Computed values

1. adsorbed TaHI4 + adsorbed H → adsorbed TaI4 + adsorbed H2 on Al-terminated Al3Ta(110): rev-vdW-DF2 stretched Ta-H bond length in the TS geometry (bond breaking) 2.48 angstrom, H···H distance in the TS, forming bond 1.05 angstrom, ν_imag of the transition state (magnitude, slab frozen) 1075 cm^-1, transition-state net Bader charge of the adsorbate -2.50 e, E_ZPE(TS) − E_ZPE(IS) -0.07 eV
2. TaH3(ads) → TaH2(ads) + H(ads) on Si-terminated TaSi2(10-12): rev-vdW-DF2 stretched Ta-H bond length in the TS geometry (bond breaking) 2.52 angstrom, ν_imag of the transition state (magnitude, slab frozen) 232 cm^-1, transition-state net Bader charge of the adsorbate -0.32 e, E_ZPE(TS) − E_ZPE(IS) -0.02 eV
3. reaction TaH3(Cp)* → TaH2(Cp)* + H* on N-terminated ε-TaN(10-11): rev-vdW-DF2 stretched Ta-H bond length in the TS geometry (bond breaking) 2.80 angstrom, ν_imag of the transition state (magnitude, slab frozen) 608 cm^-1, transition-state net Bader charge of the adsorbate -0.06 e, E_ZPE(TS) − E_ZPE(IS) -0.10 eV